First-principles data

1. Hf5C4O (C2/m): r²SCAN plasma frequency 5.05 eV, rms Fermi velocity 7.54 ×10⁵ m/s, resistivity times mean free path 15.0 ×10⁻¹⁶ Ω m², lowest plasma frequency 4.40 eV, highest plasma frequency 5.56 eV, resistivity times mean free path along best axis 12.3 ×10⁻¹⁶ Ω m²